| crystal | system | method | core-level Ru 3d5/2 binding energy (from the Fermi level, calibrated to one measured line) [eV] | core-level Ru 3d5/2 binding-energy shift (relative to the substrate's own line) [eV] | initial-state part of the Ru 3d5/2 shift (relative to the substrate's own line) [eV] | final-state (screening) part of the Ru 3d5/2 shift (relative to the substrate's own line) [eV] |
|---|---|---|---|---|---|---|
| 0.25 ML O(hcp)/Ru(0001)-(2×2) | surface Ru atom (bonded to 9 Ru, and to O of the adsorbate; 1.2 Å below the adsorbate-free surface's top heavy atom) beside intact adsorbed acetic acid, coverage = 0.99/nm2 | r2SCAN ΔSCF on r2SCAN+rVV10 geometries | 279.74 | -0.25 | -0.21 | -0.04 |